DFT results

crystal; symmetry; system; theory; remark; result
MgZnO2; P-421m; neutral vacant Mg site (Va_Mg) (site 2 of 2), 32-atom supercell; DFT-PBEsol; -; "cell spin magnetic moment 1.983 μB; maximum atom-resolved spin moment 0.382 μB"
niobium diarsenide (NbAs2); C2/m; Mn at the Nb position (Mn_Nb), site fraction 1/16; DFT-PBEsol; doubtful: the moment doesn't fit the electron count, so bands are partly filled on this k-mesh; "cell spin magnetic moment 2.152 μB; maximum atom-resolved spin moment 2.224 μB"
silicon monophosphide (SiP); P-3m1; neutral vacant P site (Va_P), 36-atom supercell; DFT (LDA); doubtful; "cell spin magnetic moment 0.280 μB; maximum atom-resolved spin moment 0.049 μB"
BaRuO4F; C2/m; neutral vacant F site (Va_F), 28-atom supercell; vdW-DF2; -; "cell spin magnetic moment 5.001 μB; maximum atom-resolved spin moment 0.664 μB"
chalcopyrite cadmium silicon diarsenide; -; Fe at the Cd position (Fe_Cd), site fraction 1/8; DFT-r2SCAN; -; "cell spin magnetic moment 4 μB; maximum atom-resolved spin moment 3.339 μB"
beta-cristobalite silicon(IV) oxide; I-42d; Bi at the Si position (Bi_Si), x_Bi = 12.5%; MGGAC; -; "cell spin magnetic moment 1.001 μB; maximum atom-resolved spin moment 0.182 μB"
Ba2H3Br; P-3m1; Se substituting for Br, 1 in 9; EV93; doubtful: the k-mesh, or the interpolation on it, may be too coarse; "cell spin magnetic moment 0.490 μB; maximum atom-resolved spin moment 0.026 μB"
ilmenite-type ZnTiO3; R-3; In substituting for Zn, 1 in 8; PBEsol+SOC; -; "cell spin magnetic moment 0.998 μB; maximum atom-resolved spin moment 0.264 μB; magnitude of the largest atomic orbital magnetic moment 0.003 μB"
strontium hydride fluoride (SrHF); P4/nmm; O at the F position (O_F), site fraction 1/8; DFT-PBEsol; doubtful: the moment doesn't fit the electron count, so bands are partly filled on this k-mesh; "cell spin magnetic moment 0.531 μB; maximum atom-resolved spin moment 0.047 μB"
M-gadolinium orthotantalate; -; Na at the Ta position (Na_Ta), site fraction 1/4; DFT-PBEsol; -; "cell spin magnetic moment 24 μB; maximum atom-resolved spin moment 6.811 μB"
Li2ScRhO4; P2/m; Cd substituting for Li (site 2 of 2), 1 in 8; TPSSh; doubtful; "cell spin magnetic moment 0.250 μB; maximum atom-resolved spin moment 0.050 μB"
UCu2P2O10; C2/m; Cl at the O position (Cl_O) (site 4 of 4), site fraction 1/20; PBEsol+SOC; doubtful: the moment doesn't fit the electron count, so bands are partly filled on this k-mesh; "cell spin magnetic moment 0.664 μB; maximum atom-resolved spin moment 0.529 μB; magnitude of the largest atomic orbital magnetic moment 0.042 μB"
bridgmanite (magnesium metasilicate); Pnma; Ga at the Mg position (Ga_Mg), site fraction 1/8; r²SCAN+rVV10; -; "cell spin magnetic moment 1 μB; maximum atom-resolved spin moment 0.295 μB"
ZnN6; C2; F substituting for N (site 4 of 8), 8.33% F; AM05; -; "cell spin magnetic moment 2 μB; maximum atom-resolved spin moment 0.925 μB"
Sb2Se2Te; R-3m; Pd substituting for Sb, 1 in 14; AK13; doubtful: the moment doesn't fit the electron count, so bands are partly filled on this k-mesh; "cell spin magnetic moment 1.252 μB; maximum atom-resolved spin moment 0.421 μB"
In6GaAlN8; P3m1; neutral N interstitial, 32-atom cell; DFT-r2SCAN; -; "cell spin magnetic moment 1.06 μB; maximum atom-resolved spin moment 0.447 μB"